HF<sub>2</sub>⁻-induced splitting of the Zr–N bond in the oxidized zirconium nitride surface model Zr(OH)<sub>3</sub>-NHZr(OH)<sub>3</sub> under aqueous conditions, 1 M etchant, 3 more waters treated explicitly, bond from the metal to the incoming group forms first by LC-ωPBE-D3(BJ)/SMD//B3LYP-D4 (remark: this method missed its lab check; the change with temperature is unreliable; the metal has fewer neighbors than in many solids, so may react far more easily than its film; the metal may hold too few waters; ωB97M-V's barriers on metals are below measured ones; forms with a further bridge, which can be much lower, were left out) → base-10 logarithm of the per-bond Eyring rate in s⁻¹ at 80 °C and an etchant concentration of 1 mol L⁻¹ 2.3